Calculated properties

tetragonal MoSi (P4/nmm, No. 129), neutral Si_Mo defect, 32-site supercell by HISS → density of states within about 0.4 eV of the Fermi energy 0.270 states/eV per atom
Cu3Au-type TiIr3 by WC → density of states within about 0.4 eV of the Fermi energy 0.703 states/eV per atom